| Compound | Space group | Theory | Result |
|---|---|---|---|
| CoIrSi | P4/nmm, no. 129 | HSE | density of states within about 0.2 eV of the Fermi level 0.390 states/eV per atom |
| Mn6SiGeC2 | I-42m | DFT-LDA | density of states within about 0.2 eV of the Fermi level 0.976 states/eV per atom; spin polarisation near the Fermi level -8.42 %; largest spin moment on one atom 2.219 μB |
| CuPb4Se2Te3 | I4mm, no. 107 | r2SCAN+rVV10 | density of states within about 0.2 eV of the Fermi level 0.459 states/eV per atom |
| KLiAuAs | R3m | mBEEF | density of states within about 0.2 eV of the Fermi level 0.053 states/eV per atom |